DFT results

one-shot HSE06 on r2SCAN+rVV10 orbitals and geometries run on a free-standing (111) film of 10 cation layers cut from polar orthorhombic (Pca21) HfO2, polar axis c, bare (remark: not checked against measurements) finished: energy of the crystal that it was cut from relative to the bulk monoclinic (P21/c) phase = 71.9 meV per cation
transition-state theory on HSE06-D3(BJ)//r2SCAN+rVV10 run on α-cristobalite SiO2(101) surface with 4.9 single silanol groups/nm², reaction O-SiH3* + MeNH2 → O-SiH2(NHMe)* + H2 (co-reactant's ligand exchange; following O-H* + SiH3(NiPr2) → O-SiH3* + HNiPr2; the grafted Si is bonded to one O of the surface), periodic cell with a 1.63 nm² cross section (remark: r2SCAN+rVV10 missed its lab check on barriers; a higher saddle may lie on the way) finished: log10 of the rate of crossing the barrier in s⁻¹ (from the gas at 1 Torr, per free site, 100 °C) = -6.3, log10 of the rate of crossing the barrier in s⁻¹ (from the gas at 1 Torr, per free site, 200 °C) = -5.1, log10 of the rate of crossing the barrier in s⁻¹ (from the gas at 1 Torr, per free site, 300 °C) = -4.4, log10 of the rate of crossing the barrier in s⁻¹ (from the gas at 1 Torr, per free site, 400 °C) = -3.8, log10 of the rate constant of crossing the barrier in s⁻¹ (from the adsorbed state, 100 °C) = -6.1, log10 of the rate constant of crossing the barrier in s⁻¹ (from the adsorbed state, 200 °C) = -2.7